Calculated properties

DFT (LDA) run on TlRbLi₂Te₂ in P4mm, no. 99 finished: atomic volume = 28.1 Å³ per atom
DFT (r2SCAN) run on C₆H₂₈N₆S₆Pb₂ in P1̄, no. 2 (remark: doubtful: the cell isn't fully relaxed) finished: direction-averaged hole mass mh (harmonic mean) = 2.418 m_e, Hill shear modulus = 5.89 GPa, VRH Young's modulus = 15.51 GPa, isotropic Poisson ratio (VRH) = 0.317, longitudinal sound speed in the polycrystalline material = 3.028 km/s